Computed values

[DFT-HSE06] V_Si near the interface of Si0.75Ge0.25 grown pseudomorphically on Si(001), 4.8 Å into the Si from interface 1, at a site bonded to 4 Si (remark: one site in one model): total spin magnetisation in charge state +2 = 0.00 Bohr magnetons, shortest Si-Si distance across the vacancy in charge state +2 = 3.86 Å
[DFT-PBEsol] non-polar orthorhombic (Pbcn) HfO2 with Zr on 50% of the cation sites, with the dopants filling adjacent cation planes in turn, normal to the polar phase's c axis, stress-free, Hf16Zr16O64 cell (remark: not checked against measurements): energy difference from the polar Pca2_1 phase, E − E(Pca2_1) = 85.1 meV per formula unit
[r2SCAN+rVV10//rev-vdW-DF2] Co(CH2CHCH2)(CO)* → Co(CO)* + CH2CHCH2* on Co/Si-terminated CoSi2(110) (remark: this method puts whole depositions too far uphill): reaction energy relative to isolated adsorbed species, without coadsorbate interactions = -1.43 eV
[LAK on r2SCAN geometries] low-density a-InGaZnO4 (ρ = 5.24 g/cm³), Ga atom (neighbours O at 1.84, 1.84 and 1.84 Å; H at 1.65 Å; nearest metal Zn at 2.87 Å; 1.65 Å from the defect) at an O vacancy holding one H (charge -1; as H on metal; the missing O was bonded to 1 In, 1 Ga and 1 Zn; nearest metals Ga at 1.8 Å, Zn at 2.1 Å, In at 2.3 Å, Zn at 2.9 Å and Zn at 3.2 Å) (remark: such values missed their lab check; a learned potential made the glass; it may ionize in a larger cell; metals trap two of the electrons, and in HSE06 such forms are almost never as stable as charge +1): NQCC C_Q for Ga-71 = 22.5 MHz, EFG tensor asymmetry = 0.41